First-principles data

GaNiY₂Ge₅(113) (space group No. 38) (spin polarisation off) was studied in DFT-r2SCAN, where its surface energy equals 1.02 J/m². Th2S3-type Ti₂O₃(301) (space group No. 62) was studied in DFT-r2SCAN (remark: perhaps lowered by a distortion), where its surface energy equals 1.63 J/m². Within DFT-r2SCAN, Cu₆Th₅(010) (space group No. 65) is found to have a surface energy of 1.11 J/m². In₃AgSr₂(001) (space group No. 8) was studied in DFT-r2SCAN, where its surface energy equals 0.55 J/m². The (131) surface of BaGa2Se4 (space group Cccm) was studied in r2SCAN+rVV10, where its surface energy equals 0.49 J/m². Within DFT-r2SCAN, VTi₄Si₃(112) (space group No. 140) is found to have a surface energy of 2.35 J/m². Within DFT-r2SCAN, Sc₈CN₃(101̄7) (space group No. 166) is found to have a surface energy of 1.99 J/m². Within DFT-r2SCAN, Ga₇Cu₅Dy(001) (space group No. 44) is found to have a surface energy of 1.05 J/m². chalcostibite CuSbS₂(013) was studied in r2SCAN+rVV10, where its surface energy equals 0.45 J/m². The (111) surface of CsYI4 (space group C2/c) was studied in r2SCAN+rVV10 (remark: perhaps lowered by a distortion), where its surface energy equals 0.11 J/m². Within DFT-r2SCAN, Cd₁₁HgMg₄Te₁₆(001) (space group No. 121) is found to have a surface energy of 0.64 J/m². Ni₁₅TiSi₂₄(101̄0) (space group No. 156) (spin polarisation off) was studied in DFT-r2SCAN, where its surface energy equals 1.43 J/m².